First-principles data

[r2SCAN] Li4OsO5 (space group I4/m): energy above hull (E_hull) = 17 meV/atom, energy of cohesion = 4.68 eV atom⁻¹, mass density = 5.78 g/cc, energy of formation including the spin-orbit interaction = -1.822 eV atom⁻¹
[r2SCAN+rVV10] C2H16N4O18P2U2 (space group P-1): stiffness coefficient c45 = -1.5 GPa, stiffness coefficient c46 = 1.1 GPa, stiffness coefficient c56 = 1.9 GPa
[r2SCAN] TaMoFe4 (space group F-43m): d ln M/d ln V = 1.15, hydrostatic bulk modulus = 202 GPa
[r2SCAN] K4PbU3O12 (space group Im-3m): electric field gradient Vzz at K = 0.84 ×10²¹ V/m², K-site field-gradient asymmetry parameter = 0.00, absolute value of the nuclear quadrupole coupling constant of potassium = 1.22 MHz, highest pure quadrupole resonance frequency of potassium = 0.610 MHz, electric field gradient Vzz at Pb = 0.00 ×10²¹ V/m², electric field gradient Vzz at U = 36.7 ×10²¹ V/m²